First-principles data

With r2SCAN, we obtain for antimony substituting for selenium in triclinic Hf2TaS4Se2 (P-1, #2) (1/8 substitution) (remark: doubtful: it includes the strain energy of another functional's geometry) a substitution energy E_sub of 2.49 eV.
Calculations on the (11-20) hexagonal ordered CaZnSi0.5Ge0.5 surface (P-6m2, #187) (film 8.4 angstroms in thickness) with HSE06 yield an ionisation energy of 3.80 eV.
With HSE12s, we obtain for sulfur substituting for carbon in rhombohedral Ti2RhC (R-3m, #166) (1/7 substitution) a density of states within about 0.4 eV of the Fermi energy of 0.420 states/eV per atom.
Calculations on neutral interstitial hydrogen in cubic Fr2PdH6 (Fm-3m, #225) (supercell size: 36 atoms) with LDA (remark: doubtful: differences from other cells or methods may come from unequal k-meshes, smearings or other settings) yield a maximum local spin moment of 0.321 μB.
With r2SCAN, we obtain for the (101) tetragonal Zr2Ge surface (I4/mcm, #140) (film 8.3 angstroms in thickness) a density of states within about 0.2 eV of the Fermi energy of 0.754 states/eV per atom.
With OFR2, we obtain for a neutral aluminum-on-iridium antisite defect (site 3 of 3) in tetragonal La2Ir4AlSn3 (P-4m2, #115) (supercell size: 30 atoms) a density of states within about 0.4 eV of the Fermi energy of 0.529 states/eV per atom.
Calculations on antimony substituting for scandium in trigonal Sc2C (P-3m1, #164) (1/18 substitution) with vdW-DF2 yield a density of states within about 0.4 eV of the Fermi energy of 0.827 states/eV per atom.
Calculations on a sheet of HgPF6Br (P1) (1 layer) with r2SCAN+D3(BJ) (remark: doubtful) yield an ionisation energy of 10.19 eV.
With BEEF-vdW, we obtain for niobium substituting for cobalt in L12 VCo3 (with 8.33% niobium) a density of states within about 0.4 eV of the Fermi energy of 1.140 states/eV per atom.
Calculations on silicon substituting for carbon (site 1 of 2) in trigonal V3W4C2N5 (P3m1, #156) (with 16.7% silicon) with r2SCAN yield a density of states within about 0.4 eV of the Fermi energy of 0.304 states/eV per atom.
Calculations on a neutral molybdenum vacancy defect (site 3 of 3) in orthorhombic Nb6Mo5Mn (Immm, #71) (24-atom supercell, elemental reference states) with PBEsol yield a formation energy E_f of 2.75 eV.
Calculations on the (10-10) hexagonal Mg2PdGa3 surface (P63/mmc, #194) (film 4.5 angstroms in thickness) with r2SCAN+D3(BJ) (remark: doubtful) yield a workfunction of 3.92 eV.
Calculations on the (001) tetragonal Ta2Cr surface (I4/mmm, #139) (film 19.3 angstroms in thickness) with PBEsol yield a density of states within about 0.2 eV of the Fermi energy of 0.962 states/eV per atom.
With PBEsol, we obtain for the (100) orthorhombic Fe3N2 surface (Pnma, #62) (film 5.7 angstroms in thickness) (remark: doubtful) a magnetic moment of 0.53 μB per atom.
With PBEsol, we obtain for the (110) cubic TiV2Ru surface (F-43m, #216) (film 8.5 angstroms in thickness) a density of states within about 0.2 eV of the Fermi energy of 1.254 states/eV per atom.
Calculations on a neutral hydrogen interstitial defect in trigonal Sr2Ag3In6 (P31m, #157) (33-atom supercell, elemental reference states) with MACE-MPA-0 (machine-learned potential) yield a formation energy E_f of 0.30 eV.
With r2SCAN, we obtain for Cs2IrCl4Br2 (I4/mmm) a volume per atom of 31.5 Å^3/atom.
Calculations on the (10-11) trigonal V4Cr2Mn3 surface (P-3m1, #164) (film 12.6 angstroms in thickness) with HSE06 (remark: doubtful: it includes the strain energy of another functional's geometry) yield an E_surf of 3.47 J/m².
With HSE06, we obtain for tetragonal Mg2PbSiP4 (I-4, #82) a G_H of 31.78 GPa, a Young's modulus E in the Hill approximation of 82.29 GPa, an energy relative to the composition-weighted average of MgSiP2 and MgPbP2 in their I-42d forms of 5.099 meV atom⁻¹, a Poisson's ratio (Voigt–Reuss–Hill average) of 0.295, a polycrystalline P-wave velocity of 5.488 km/s and a shear sound speed (polycrystalline) of 2.961 km/s.
Calculations on a neutral rhodium-on-calcium antisite defect in rhombohedral Ca2RhZn3 (R-3m, #166) (supercell size: 24 atoms) with PBEsol yield a density of states within about 0.4 eV of the Fermi energy of 0.504 states/eV per atom.
With r2SCAN, we obtain for Cl substituting for Se (next to 6 Sn) in Pb2Sn4S3Se3 (P-3m1) (1 in 9) a lattice parameter a of 4.206 Å, a c-axis lattice parameter of 21.02 Å, a mean dopant–neighbour distance over the 6 closest atoms of 3.139 Å and a volumetric strain based on volume per atom of 1.418 %.
With PBEsol, we obtain for Ca3Mg3Pd5AuGa6 (P31m) (middle pair) a density of states within about 0.4 eV of the Fermi energy of 0.399 states/eV per atom.
Calculations on a neutral arsenic vacancy defect in tetragonal B4P2AsSb (P-4m2, #115) (supercell size: 32 atoms) with HISS (remark: doubtful: the moment doesn't fit the electron count, so bands are partly filled on this k-mesh) yield a calculated energy of the lowest unoccupied state relative to the highest occupied state of 0.000 eV, a net spin magnetic moment per cell of 1.5 μB and a maximum local spin moment of 0.160 μB.
With LDA, we obtain for a neutral tellurium vacancy defect in triclinic HgGa2Se3Te (P1, #1) (35-atom supercell, elemental reference states) (remark: doubtful: it includes the strain energy of another functional's geometry) a formation energy E_f of 2.12 eV.
With HSE06, we obtain for Fe5Co2Pd2Ni (P4/mmm) (remark: doubtful: it relaxed to a cell whose proportions differ from the given one's by over 8%) a ΔE_f of -0.30 eV atom⁻¹.
With mBEEF, we obtain for the (100) surface of LaRhNP (P4/nmm) (5.8 Å film) (remark: doubtful: it includes the strain energy of another functional's geometry) an E_surf of 1.34 J/m².
With PBEsol, we obtain for the (100) tetragonal Mn2FeCo surface (I4/mmm, #139) (film 6.9 angstroms in thickness) (remark: doubtful) a workfunction of 4.76 eV.
Calculations on a neutral molybdenum vacancy defect in cubic HfTiMoNi (F-43m, #216) (32-atom supercell, elemental reference states) with r2SCAN+rVV10 yield a formation energy E_f of 0.81 eV.
With PBEsol, we obtain for the (10-10) rhombohedral BaPd2Au surface (R-3m, #166) (film 5.3 angstroms in thickness) a density of states within about 0.2 eV of the Fermi energy of 0.419 states/eV per atom.
With DD-PBE0, we obtain for gallium substituting for germanium in willemite-type Zn2GeO4 (1/6 substitution) a calculated widest DOS gap near the Fermi level E_F of 3.133 eV, a calculated energy of the lowest unoccupied state relative to the highest occupied state of 1.743 eV, a net spin magnetic moment per cell of 1 μB and a maximum local spin moment of 0.654 μB. Measurements on undoped Zn2GeO4 (R-3) find a band gap of 4.9 eV (300 K).
With r2SCAN, we obtain for the (10-10) surface of Ca3Ag3AsSb2 (P-62m) (6.3 Å film) an E_surf of 0.91 J/m².
With HSE06, we obtain for the (110) tetragonal Ti3Ta2Ru4Co surface (P4mm, #99) (film 4.3 angstroms in thickness) a workfunction of 4.36 eV.